Calculations on the reaction Sn(dmae)* + Hdmae(g) → Sn(dmae)2* + H* (on O) (dmae = 2-dimethylaminoethoxide) at a top Sn atom (originally bonded to 5 O) on bare rutile SnO2(110) (1.29 nm² cell) with RPBE//r2SCAN+rVV10 (remark: not checked against measurements; a state may be metastable; crowded by its periodic images; sensitive to the slab's thickness) yield a ΔE<sub>rxn</sub> for the ligand-uptake step of 2.06 eV.
With rev-vdW-DF2//r2SCAN+rVV10, we obtain for the reaction Hf(NH2)* + Cl* + NH3(g) → Hf(NH2)2* + HCl(g) at a top Hf atom (originally bonded to 4 O and 3 Cl) on chlorinated m-HfO<sub>2</sub>(-111) with 9.2 Cl/nm² (1.31 nm² slab cell) (remark: not checked against measurements; a state may be metastable; includes the strain of a crowded layer; may include a rearrangement of the surface) a ΔE<sub>rxn</sub> for the ligand-uptake step of 0.14 eV.
Calculations on the reaction Y(OCH3)* + F* + Si(CH3)3(OCH3)(g) → Y(OCH3)2* + SiF(CH3)3(g) at a top Y atom (originally bonded to 8 F) on YF3(010) (1.66 nm² cell) with r2SCAN+rVV10 (remark: not checked against measurements) yield a ΔE<sub>rxn</sub> for the ligand-uptake step of -0.03 eV.
Calculations on the reaction Ge(hfac)* + Hhfac(g) → Ge(hfac)2* + H* (on O) at a top Ge atom (originally bonded to 5 O) on bare (110) surface of rutile GeO<sub>2</sub> (1.43 nm² slab cell) with HSE06-D3(BJ)//r2SCAN+rVV10 (remark: not checked against measurements; a state may be metastable; sensitive to the slab's thickness) yield a ΔE<sub>rxn</sub> for the ligand-uptake step of 0.66 eV.